Computed values

Calculations on InNbO3 (space group R3m) with WC yield a formation enthalpy of -2.06 eV per atom. With r²SCAN+D3(BJ), we obtain for Hf2ZrSe6 (space group R-3) a formation enthalpy of -1.56 eV per atom.